DFT results

1. Ni2GeO4 (I41/amd): r2SCANh calculated widest gap near the Fermi level 3.303 eV, calculated gap between filled and empty levels 3.303 eV, largest spin moment on one atom 1.703 μB [experiment: Ni2GeO4 (spinel, Fd-3m): ordered moment 2.2 μB (for Ni, neutron diffraction)]
2. Al5Ba3 (#194), Ge at the Al position (Ge(Al)) (3-fold site), 1-in-20 replacement: r2SCAN+SOC density of states within about 0.4 eV of the Fermi level 0.404 states/eV per atom
3. CoGe4NiRu2 (#8), (010)-oriented surface, 3.7 Å thick: HSEsol (remark: doubtful: it includes the strain energy of another functional's geometry) surface energy 1.8 J/m²
4. SeSr6Te5 (#12), (010)-oriented surface, 6.9 Å thick: EV93 ionization potential 3.6 eV